| compound | symmetry | case | functional | remark | result | measured |
|---|---|---|---|---|---|---|
| Hf$_3$Si(111) | Pm$\bar{3}$m | film thickness 12.2 Å | HSE06 hybrid DFT | - | work function 4.04 eV | - |
| Ni5O8 | C2/m | (100) surface, 13.5 Å film | r2SCAN meta-GGA | not the ground state | surface energy 0.73 J/m2 | - |
| 6H-Ba$_4$Ta$_2$O$_9$ | P6$_3$/m | point defect Pb$_{\mathrm{Ta}}$, 1/4 substitution | BEEF-vdW | - | net spin moment of the cell 1 μB; largest spin moment on one atom 0.133 μB | - |
| Zr$_2$Pt$_2$Ga | C2/c | - | r2SCAN meta-GGA | - | lattice constant a 9.386 Å; lattice constant b 5.656 Å; lattice constant c 7.112 Å; density 11.88 g/cm³; mean distance to the nearest neighbour 2.673 Å; β of the conventional cell 107.9 ° | - |
| Mo$_3$VTeSSe$_6$ | Pm | - | PBEsol+DMFT | - | largest lasting moment of a d shell in the paramagnet 0.386 μB; largest instantaneous moment of a d shell 1.846 μB; mass enhancement of the quasiparticles 1.262 | - |
| TiV$_2$Ir(110) | Ama2 | film thickness 7.8 Å | r2SCAN meta-GGA | - | mean distance to the nearest neighbour 2.431 Å; distance between the film's outermost nuclei 6.948 Å; shortest distance between two atoms 2.332 Å | - |
| KTiS$_2$ | R3m | - | DFT-LDA | - | density of states within about 0.4 eV of the Fermi level 0.645 states/eV per atom | - |
| Ti$_3$Fe$_5$RuSiGe$_2$ | Cm | - | HSE06 hybrid DFT | - | mean distance from Si to its 14 nearest neighbours 2.635 Å; mean distance from Ge to its 14 nearest neighbours 2.662 Å | - |
| ordered Ba$_{0.5}$Ca$_{0.5}$CuSi(11$\bar{2}$0) | P$\bar{3}$m1 | film thickness 4.1 Å | AM05 | - | calculated band gap 0.00 eV | - |
| Y$_5$Mo$_2$S$_{12}$ | C2/m | - | PBEsol+DMFT | - | largest lasting moment of a d shell in the paramagnet 0.388 μB; largest instantaneous moment of a d shell 1.755 μB; mass enhancement of the quasiparticles 1.239 | - |
| TlCdSbBr$_6$(11$\bar{2}$0) | P312 | film thickness 3.6 Å | r2SCAN meta-GGA | - | surface energy 0.16 J/m2 | - |
| barium orthosilicate | P2$_1$/m | - | HSE06 hybrid DFT | - | lattice constant a 5.845 Å; lattice constant b 5.720 Å; lattice constant c 7.791 Å; density 4.799 g/cm³; mean distance to the nearest neighbour 1.922 Å; β of the conventional cell 103.1 ° | Ba2SiO4 (Pnma): density 5.48 g/cm³ (Eu2+-activated phosphor) |